Calculated properties

clean AlN(10-10), surface N atom (bonded to 3 Al, and to Si of the adsorbate; 0.1 Å above the adsorbate-free surface's top heavy atom) beside intact adsorbed SiH2I2, adsorbate coverage of 1.08 per nm² by r2SCAN+rVV10 (remark: at best metastable, as a reacted form is lower) -> smallest bond length d(N–Al) 1.93 Å, max. N-Al bond distance 1.96 Å, substrate–adsorbate bond distance d(N–Si) 1.73 Å